Simulation summary

Sr2PtAl [R3m] | BEEF-vdW (remark: without LO-TO splitting) | highest zone-center phonon 283 cm-1
MnGa₄ [No. 229], +2% biaxial (001) strain at constant perpendicular cell length | GGA-PBEsol | magnetic moment 0.00 μB/atom
Hf₃Sb₂ [No. 166] | r²SCAN | calculated band gap 0.00 eV
Mg₄SeTe₃ [No. 160] | r²SCAN | lowest optical phonon at the zone centre (negative if imaginary) 32.69 cm⁻¹ | mean electronic relative permittivity 4.825 | long-wavelength refractive index (mean over directions) 2.197 | birefringence (extraordinary less ordinary index) -0.002